DFT results

1. scheelite-type HfGeO₄, neutral Ge-on-Hf antisite, 24-atom cell, from the pure elements: DFT (LDA) (remark: doubtful: it includes the strain energy of another functional's geometry) defect formation energy 8.28 eV
2. rhombohedral Cd₅STe₄ (R3m, No. 160), (112̄0) facet, 4.5 Å film: DFT (LDA) surface energy 0.30 J/m2